{"compound": "PbSnGe2Si20", "space_group": "P1", "method": "GGA-PBEsol", "mixing energy relative to SnGeSi10 and PbGeSi10 in the Cm structure [meV atom⁻¹]": 0.038}